Compound, System, Functional, Remark, Result
a free-standing (001) film of 6 cation layers cut from monoclinic (P21/c) ZrO2, "2×1 cell, bare, doped with 1 Y for Zr and 1 interstitial H per 54 Å² cell, dopants in the second cation layer", r²SCAN on r²SCAN+rVV10 geometries, not checked against measurements, solution energy (taking up bixbyite Y2O3 and H2O and giving off monoclinic ZrO2) -0.666 eV per Y; change on doping in the vacuum-level step (face near the dopants minus far face) -0.30 eV
"free-standing Hf0.5Zr0.5O2 slab (parent phase: monoclinic P21/c, orientation: (001), cation layers: 6)", "Hf and Zr in alternate planes, 2×1 cell, bare, doped with 1 Y for Hf and 1 interstitial H per 53 Å² cell, dopants in the second cation layer at the face with the lower vacuum level before doping", one-shot HSE06 on r²SCAN+rVV10 orbitals and geometries, not checked against measurements; includes a move of the H to the surface, solution energy (taking up bixbyite Y2O3 and H2O and giving off monoclinic HfO2) -0.880 eV per Y